Simulation summary

Crystal  Space group  Case  Functional  Isomer shift against Ir metal (Ir) [mm/s]
monoclinic Ti8V2Ir  #12  iridium-193 Mössbauer spectra  r²SCAN  2.01